{"compound": "CoGaGe(110) surface", "space_group": "F-43m", "system": "7.9 Å film", "method": "r2SCAN", "electronic DOS in a window of about ±0.2 eV centered on the Fermi energy [states/eV per atom]": 0.680}
{"compound": "TiVAl2", "space_group": "P4/mmm", "method": "PBEsol+SOC", "electronic DOS in a window of about ±0.2 eV centered on the Fermi energy [states/eV per atom]": 0.744}